Calculated properties

PBE+D3(BJ) predicts that Bi3Te2S (P-3m1) (-2.4% biaxial strain in the (0001) plane, other dimensions held) has an energy relative to the unstrained cell of 12.57 meV/atom and a mean in-plane stress, positive in tension of -2.818 GPa.
PET-OMat-S (machine-learned potential) predicts that WTa2ZrC4 (Cmmm, No. 65) (+3% biaxial strain in the (010) plane, other dimensions held) has an energy relative to the unstrained cell of 44.22 meV/atom and a mean in-plane stress, positive in tension of 19.01 GPa.
DFT (PBEsol) predicts that PbSrTi2O6 (P4mm) (+3% uniaxial strain along [110], other dimensions held) has an energy relative to the unstrained cell of 9.740 meV/atom and a uniaxial stress, positive in tension of 8.802 GPa.
PET-OMat-S (machine-learned potential) predicts that ZnCr2O4 (I41/amd) (+0.75% biaxial strain in the (001) plane) (remark: doubtful) has an energy relative to the unstrained cell of 0.991 meV/atom and a mean in-plane stress, positive in tension of 1.934 GPa.